{"compound": "InGaN2", "space_group": "P3m1", "system": "neutral In vacancy (site 2 of 2), 32-atom cell, from the pure elements", "method": "GGA-PBEsol", "E_form [eV]": 5.99}
{"compound": "Cd₂HgS₂Se", "space_group": "P3m1", "system": "neutral Hg-on-Se antisite defect, +1.6% biaxial strain in the (0001) plane of the ordered structure, 24-atom supercell, referenced to the pure elements", "method": "GGA-PBE", "E_form [eV]": 1.98}
{"compound": "1T-platinum diselenide", "system": "neutral Pt-on-Se antisite defect, in-plane strain: +2.4% biaxial, plane: (0001), cell size: 27 atoms, μ_Se at the Se-rich limit", "method": "optB88-vdW", "remark": "doubtful: it includes the strain energy of another functional's geometry", "E_form [eV]": 1.99}
{"compound": "yttrium tantalate", "space_group": "I-4m2", "system": "neutral vacant O site (next to 2 Ta), relative to the pure elements, supercell of 30 atoms", "method": "MACE-MPA-0 (machine-learned potential)", "E_form [eV]": 6.00}
{"compound": "KLaCl₄", "space_group": "R-3m", "system": "neutral vacant Cl site (4-fold site), relative to the pure elements, supercell of 24 atoms", "method": "GGA-PBE", "E_form [eV]": 4.12}
{"compound": "As2Se3", "space_group": "C2/m", "system": "neutral Se vacancy (site 2 of 3), 30-atom cell, As-rich", "method": "DFT-LDA", "remark": "doubtful: it includes the strain energy of another functional's geometry", "E_form [eV]": 1.21}
{"compound": "In₂GaAlO₆", "space_group": "P-6m2", "system": "neutral interstitial H, relative to the pure elements, supercell of 30 atoms", "method": "PBEsol+D3(BJ)", "remark": "doubtful: it includes the strain energy of another functional's geometry", "E_form [eV]": 1.24}
{"compound": "Cd₅S₂SeTe₂", "space_group": "Cm", "system": "neutral S self-interstitial, relative to the pure elements, supercell of 30 atoms", "method": "GGA-PBEsol", "E_form [eV]": 0.92}
{"compound": "MgCd2ZnO4", "space_group": "P3m1", "system": "neutral O vacancy (next to 1 Cd and 3 Mg), 32-atom cell, from the pure elements", "method": "SevenNet-l3i5 (machine-learned potential)", "E_form [eV]": 4.74}
{"compound": "MoCr₂Si₆", "space_group": "C222", "system": "neutral vacant Cr site, relative to the pure elements, supercell of 36 atoms", "method": "DFT-LDA", "remark": "doubtful: it includes the strain energy of another functional's geometry", "E_form [eV]": 2.91}
{"compound": "ordered Ge₀.₂₅Si₀.₇₅", "space_group": "Cmcm", "system": "neutral Si-on-Ge antisite defect, 32-atom cell, Si-rich growth conditions", "method": "PET-MAD-S 1.6 (machine-learned potential)", "E_form [eV]": 0.01}
{"compound": "Cd₅ZnS₃Se₃", "space_group": "P3m1", "system": "neutral vacant Se site (site 2 of 3), relative to the pure elements, supercell of 48 atoms", "method": "GGA-PBEsol", "E_form [eV]": 2.55}
{"compound": "C54 titanium disilicide", "system": "neutral vacant Si site, 36-atom cell, Si-rich growth conditions", "method": "PET-MAD-S 1.6 (machine-learned potential)", "E_form [eV]": 1.94}
{"compound": "ordered Rb₃P₀.₅As₀.₅", "space_group": "P-6m2", "system": "neutral vacant Rb site (next to 3 As, 1 P and 7 Rb), relative to the pure elements, supercell of 24 atoms", "method": "PBEsol+D3(BJ)", "remark": "doubtful: it includes the strain energy of another functional's geometry", "E_form [eV]": 1.05}
{"compound": "CdZnO2", "space_group": "Pmm2", "system": "neutral Zn vacancy, under +1% of biaxial strain in the (100) plane (on the ordered crystal's own axes), 32-atom cell, from the pure elements", "method": "SevenNet-l3i5 (machine-learned potential)", "E_form [eV]": 4.81}
{"compound": "SnMoS₂Se₂", "space_group": "P3m1", "system": "neutral vacant Mo site (site 2 of 2), relative to the pure elements, supercell of 36 atoms", "method": "rVV10", "E_form [eV]": 4.06}